First-principles data

Compound & Space group & Case & Theory & Remark & Result \\
\hline
In₂B₂AsBi₃ & C2 & - & r2SCAN & - & formation energy 0.33 eV/atom \\
MgLaNi₂Ge₂ & P3̄m1 & - & r2SCAN & - & volume 17.7 Å³/atom \\
Cs₂La₂SSe₃ & P3m1 & +1.5% biaxial strain in the (0001) plane & PBEsol & - & energy relative to the unstrained cell 3.244 meV/atom; mean in-plane stress, positive in tension 1.008 GPa \\
Si2GeSn & R-3m & - & PET-MAD-S 1.6 (machine-learned potential) & without LO-TO splitting & highest zone-center phonon frequency 471 cm-1 \\
Fr2NbOF5 & I4mm & -4.5% uniaxial strain along [100], other dimensions held & PBEsol & - & static dielectric constant 6.8 \\
Hf₃Zr & P6̄m2 & - & PBEsol & - & density 11.92 g/cm³; mean distance to the nearest neighbour 3.101 Å; lattice constant a 3.164 Å; lattice constant c 10.07 Å; mean distance from the Hf site to its 12 nearest neighbours 3.134 Å \\
SrNiGaGe₂ & I4mm & - & MACE-MPA-0 (machine-learned potential) & - & formation energy -0.49 eV/atom \\
LaYSc₂Au₄Ga₄ & C2/m & - & PET-OMAD-S (machine-learned potential) & without LO-TO splitting & highest zone-center phonon frequency 233 cm-1 \\
MgScTiCSn & Pmmm & - & PBEsol & - & formation energy -0.51 eV/atom \\
ZnSiN2 & P3m1 & -0.75% uniaxial strain along [11-20] & PBEsol & - & energy relative to the unstrained cell 0.576 meV/atom; uniaxial stress, positive in tension -2.017 GPa \\
In₂SnBi₂ & C2/m & +1% biaxial strain in the (100) plane & r²SCAN+SOC & - & volume 30.2 Å³/atom \\
Zr₂Zn₃In & Pmm2 & - & r2SCAN & - & lowest optical phonon at the zone centre (negative if imaginary) 67.46 cm⁻¹ \\
CrMo₂Ir₆Zn₃ & Cmmm & - & PBEsol & - & formation energy -0.26 eV/atom \\
MgAgZn₂ & Cmmm & - & PBEsol & - & lowest optical phonon at the zone centre (negative if imaginary) 36.61 cm⁻¹ \\
In₃AlN₂Sb₂ & Cm & - & HSEsol+SOC & - & calculated band gap 0.00 eV \\
KLiZnTe₂ & I4̄m2 & - & PBEsol & - & volume 27.4 Å³/atom \\